According to r2SCAN+rVV10, the reaction SiH2Cl2 → SiH2Cl* + Cl* (dissociative adsorption) on bare Mo(110) surface (surface cell area 1.12 nm²) (remark: not checked against measurements) has an adsorption energy before reaction, E(adsorbed) − E(separated) of -2.87 eV and a reaction energy with the separated reactants as the zero of energy, to the product of -3.90 eV.

At the RPBE//rev-vdW-DF2 level, the Si-terminated C49-TiSi₂(021) slab (cell edges a < c < b) with adsorbed C2 (remark: the same calculation in rev-vdW-DF2 missed its lab check) shows a formation energy referenced to gas-phase CH₄ and H₂ of 3.94 eV.

According to r2SCAN-D4//ωB97X-D3(BJ), dissociative electron ionisation of an isolated PdH₂ molecule into PdH⁺, atomic hydrogen and 2 outgoing electrons (remark: not checked against measurements; a species has a lower, rearranged form) has a 0 K thermochemical threshold energy of 10.21 eV.

According to r2SCAN meta-GGA, beta-WB (remark: not checked against measurements) has a squared Drude plasma frequency (ħω_p)² along a of 44.2 eV², a square of the intraband plasma energy along the b axis of 54.5 eV² and a squared Drude plasma frequency (ħω_p)² along c of 67.7 eV².

At the r2SCAN ΔSCF on r2SCAN+rVV10 geometries level, an O atom (in C5H6HfO; bonded to H and Hf, and to Hf of the surface) of the adsorbed product of the step (O)2Hf(C5H5)(NMe2)* + H2O → (O)2Hf(C5H5)(OH)* + HNMe2 (earlier: HfCp(NMe2)3 binds at O-H and loses NMe2 as HNMe2, then the grafted group loses NMe2 as HNMe2 to another O-H) on hydroxylated m-HfO₂(1̄11) with terminal and bridging OH coverages of 2.3 and 2.3 nm⁻² (adsorbed at a surface density of 0.76 × 10¹⁴ per cm²) (remark: not checked against measurements; the product may have lower forms) shows a XPS chemical shift of O 1s vs. O bonded to 2 H in H₂O(g) of -3.35 eV, an O 1s binding-energy shift excluding final-state relaxation, relative to O coordinated to 2 H in gaseous H₂O of -0.08 eV and a core-hole screening part of the O 1s CLS relative to O coordinated to 2 H in an isolated H₂O molecule of -3.27 eV.

According to r2SCAN-D4//ωB97X-D3(BJ), the gas-phase dissociation iPr → CH3CH + CH3 (parent molecule: isopropyl radical) (remark: not checked against measurements; a ground state's spin is unsure) has a bond dissociation energy (BDE) at 0 K of 3.93 eV.

According to r2SCAN-D4/SMD//B3LYP-D4 with 12 explicit outer waters, the exchange equilibrium [Sn(OH)₆]^2- + H₄SiO₄ <=> [Sn(H₃SiO₄)(OH)₅]^2- + H₂O in aqueous medium (ligand, in any protonation state: silicate) (remark: not checked against measurements, and ωB97M-V/SMD's mean absolute error on binding constants is 1.8 log units) has a decimal logarithm of the equilibrium constant K at 25 °C of 3.6.

At the r2SCAN meta-GGA level, D022 Al3Ti(112) with one adsorbed F atom per cell (surface area per cell: 110 Å²) shows a mean Al–F bond distance across the interface between added atoms and substrate of 1.87 Å and a mean Ti–F bond distance across the interface between added atoms and substrate of 2.01 Å.

At the ωB97M-V/SMD//B3LYP-D4 level, the third transition state in the aqueous cleavage of the Si-O bond of Si(OH)3-OSn(OH)3 (a cluster model of a silicate of Sn) by F⁻ (3 further explicit waters, etchant at 1 mol/L, associative path; at this point: Si-O breaks) shows a Si-O WBO (bond to leaving group) of 0.23, a partial charge on the central Si from IAO population analysis of 1.93 e and an intrinsic atomic orbital (IAO) charge of the departing oxygen of -0.85 e.

According to PBEsol on HSE06 geometries, a silicon-site vacancy in hafnon (HfSiO₄) (charge -1, spin 1/2, about C1 symmetry, nucleus: Hf with 8 O at 1.95 to 2.36 Å, 4.26 Å from the atom with the most spin) (remark: the isotropic part lacks core polarization) has an isotropic component of the ¹⁷⁷Hf hyperfine tensor of 9.62 MHz and an axial part (A∥ − A_iso)/2 of the ¹⁷⁷Hf hyperfine tensor of 0.93 MHz.

At the r2SCAN+rVV10 level, a shorted capacitor of tetragonal (P4mm) BaTiO3 (001) between Pd(001) electrodes (17 cation planes thick, ending in BaO, fcc Pd strained to fit the film, abrupt single-domain model, planes counted from the interface that the polarization points away from) (remark: not checked against measurements) shows a mean QTAIM charge of the cations in cation plane 7 of 1.56 e, a mean QTAIM charge of the cations in cation plane 8 of 2.29 e, a mean QTAIM charge of the cations in cation plane 9 of 1.56 e, a mean QTAIM charge of the cations in cation plane 10 of 2.29 e, a mean QTAIM charge of the cations in cation plane 11 of 1.56 e and a mean QTAIM charge of the cations in cation plane 12 of 2.29 e.

According to rev-vdW-DF2, a substitutional N impurity at a lattice site 4.4 Å beneath the (110) surface of W (N displaced from the lattice site after relaxation) (remark: this method missed its lab check on pure metals) has a substitution energy of N for W (N referenced to gas-phase NH₃ minus 3/2 H₂, W to solid W) of 2.82 eV.

At the DFT (PBEsol) level, wurtzite Al0.75Sc0.25N with Ga on 16.7% of the cation sites ((0001) film at +3% biaxial strain, one quasi-random Al28Sc12Ga8N48 cell, uniform polarization reversal through the layered hexagonal structure) (remark: the same calculation in r2SCAN+rVV10 missed its lab check; real films switch at far lower fields) shows an intrinsic switching field from the maximum slope of the energy path, forward of 14.2 MV/cm and an intrinsic coercive field from the maximum slope of the switching path, backward of 13.8 MV/cm.

According to r2SCAN meta-GGA, a phosphorus atom occupying a nitrogen lattice site neighboring a fluorine atom occupying a nitrogen lattice site in alpha-GaN (charge +2, atom: F with 4 Ga at 2.17 to 2.24 Å, part of the defect) has a F Bader charge q (ground state) of -0.83 e.

According to rev-vdW-DF2//r2SCAN+rVV10, Ta(NtBu)(NEt2)3 adsorbed on fluorinated wurtzite ZnO(10-10), with 11.9 F per nm² (non-dissociative adsorption, θ = 0.50 nm⁻²) (remark: not checked against measurements; the surface is metastable, as it has a lower form; a bond of the surface opens) has an adsorption energy, defined as E(adsorbate/surface) − E(surface) − E(free adsorbate) of -2.01 eV.

At the harmonic transition-state theory on optB88-vdW//rev-vdW-DF2 level, the step in which adsorbed CH₂C(N)CH₂O and adsorbed O react to give adsorbed CH₂C(N)CHO and adsorbed OH on Cu(111) (remark: the same calculation in rev-vdW-DF2 missed its lab check on barriers) shows a log10 k_fwd (s⁻¹ per site, unit coverages) at 200 °C of 3.4, a log10 k_fwd (s⁻¹ per site, unit coverages) at 300 °C of 5.1, a log10 k_fwd (s⁻¹ per site, unit coverages) at 400 °C of 6.2 and a base-10 logarithm of the per-site reverse rate constant in s⁻¹ at 300 °C and unit coverages of -1.2.